First-principles data

Formula; Space group; expt.; Method; Remark; net magnetic moment μ [μ_B/atom]
Ni₂MnGa; Fm3̄m; saturation moment per atom 1.04 μB; rev-vdW-DF2; -; 1.0
C15 HfZn₂; Fd3̄m; -; HSE06 hybrid DFT; -; 0.4
B2 ScIr; -; -; MS2; -; 0.0
NbMn₂ Laves phase; -; -; BLYP; in its own antiferromagnetic order; 0.0